HSE predicts that HgCdCl4 (C2/m) has a theoretical bandgap of 3.63 eV.
HSE predicts that ordered Cs0.75Na0.25O2 (I-42m) has a theoretical bandgap of 2.52 eV.
r²SCAN gives LiMn4N4 (I4/m) a theoretical bandgap of 0.00 eV.
HSE gives Ag2PO4 (P-1) a theoretical bandgap of 0.76 eV.
HSE gives K2NaUSe4 (P2/m) a theoretical bandgap of 1.80 eV.
HSE gives CsLiSiP2 (C2/m) a theoretical bandgap of 1.15 eV.
HSE predicts that Zr5S4 (I4/m) has a theoretical bandgap of 0.00 eV.
r²SCAN predicts that Sr2InGe (P2_1/m) has a theoretical bandgap of 0.00 eV.
HSE predicts that Mn2P5O15 (P2/c) has a theoretical bandgap of 0.10 eV.
HSE predicts that Cu2NiTi3S8 (R-3m) has a theoretical bandgap of 0.13 eV.
r²SCAN gives Ba2PtAu3Ge4 (P-4m2) a theoretical bandgap of 0.00 eV.
HSE gives Rb2Pt3US6 (Fmmm) a theoretical bandgap of 2.14 eV.